Simulation summary

Q: What does HSE06@PBE give for tetragonal AgBS2 (space group I-42d)?
A: The calculated band-gap energy is 3.10 eV.

Task: estimate the DFT (LDA) result for trigonal In2Ga6Te3Se5 (space group P3m1).
Answer: calculated band-gap energy 0.29 eV